monoclinic iron(III) tantalate (FeTaO4) (P2/c, no. 13)
functional: r²SCAN+U
Fe-projected ⟨ω_ph⟩: 243 1/cm
Ta-projected ⟨ω_ph⟩: 176 1/cm
O-projected ⟨ω_ph⟩: 460 1/cm